DFT results

* zinc-blende boron nitride, N vacancy, charge 0, spin 1/2, about D2d symmetry, nucleus: B with 4 N at 1.56 Å, 2.48 Å from the atom with the most spin, mean of 4 alike: PBEsol on HSE06 geometries isotropic ¹¹B hyperfine coupling constant 7.02 MHz, dipolar hyperfine coupling T of ¹¹B (A∥ = a_iso + 2T) 0.82 MHz, nuclear quadrupole coupling constant of ¹¹B 0.01 MHz, atomic spin population (Voronoi partitioning) 0.007 electrons